Zn$_3$V (R$\bar{3}$m) by r2SCAN+SOC => magnetocrystalline anisotropy K 0.0017 MJ/m³, E$_{MCA}$ 0.0006 meV per magnetic atom
Co2NiIr (P2/m) by r2SCAN+SOC => magnetocrystalline anisotropy K 4.87 MJ/m³, E$_{MCA}$ 0.48 meV per magnetic atom, μ₀H_a 9.8 T, dimensionless magnetic hardness (κ) 1.98, theoretical limit of the magnetic energy product (BH)_max 310 kJ/m³
Rh$_2$CoHf$_3$ (P4/mmm) by r2SCAN+SOC => magnetocrystalline anisotropy K 0.025 MJ/m³, E$_{MCA}$ 0.016 meV per magnetic atom
Fe$_2$TaY (P4/mmm) by r2SCAN+SOC => magnetocrystalline anisotropy K -0.064 MJ/m³, E$_{MCA}$ -0.014 meV per magnetic atom
Pd$_5$Rh$_2$Fe$_4$ (C2/m) by r2SCAN+SOC => magnetocrystalline anisotropy K 0.27 MJ/m³, E$_{MCA}$ 0.064 meV per magnetic atom, μ₀H_a 0.54 T
NiMn$_3$ (Pmmn) by r2SCAN+SOC => magnetocrystalline anisotropy K 0.19 MJ/m³, E$_{MCA}$ 0.021 meV per magnetic atom
Zn$_8$Au$_2$Mn (Immm) by r2SCAN+SOC => magnetocrystalline anisotropy K 0.57 MJ/m³, E$_{MCA}$ 0.60 meV per magnetic atom, μ₀H_a 6.3 T
Ni$_3$CoSc$_2$ (R$\bar{3}$m) by r2SCAN+SOC => magnetocrystalline anisotropy K 0.63 MJ/m³, E$_{MCA}$ 0.32 meV per magnetic atom
CuAlCr4Te8 (F-43m) by r2SCAN+SOC => magnetocrystalline anisotropy K -0.11 MJ/m³, E$_{MCA}$ -0.061 meV per magnetic atom
Ni$_8$ScCa$_3$ (R3m) by r2SCAN+SOC => magnetocrystalline anisotropy K -0.0027 MJ/m³
RuNiLiNa$_3$O$_6$ (C2) by r2SCAN+SOC => magnetocrystalline anisotropy K 0.74 MJ/m³, E$_{MCA}$ 0.28 meV per magnetic atom
PdCo$_2$Mg$_2$Sc$_5$ (P4/mbm) by r2SCAN+SOC => magnetocrystalline anisotropy K -0.13 MJ/m³, E$_{MCA}$ -0.081 meV per magnetic atom
In$_3$CoY$_4$ (P4/mmm) by r2SCAN+SOC => magnetocrystalline anisotropy K -0.14 MJ/m³, E$_{MCA}$ -0.18 meV per magnetic atom
VMg$_3$O$_4$ (Cmmm) by r2SCAN+SOC => magnetocrystalline anisotropy K 0.0013 MJ/m³, E$_{MCA}$ 0.0006 meV per magnetic atom
NiPtAg2 (P4mm) by r2SCAN+SOC => magnetocrystalline anisotropy K 1.37 MJ/m³, E$_{MCA}$ 0.52 meV per magnetic atom
Ni$_9$MnV$_2$ (P4/mmm) by r2SCAN+SOC => magnetocrystalline anisotropy K -0.12 MJ/m³, E$_{MCA}$ -0.098 meV per magnetic atom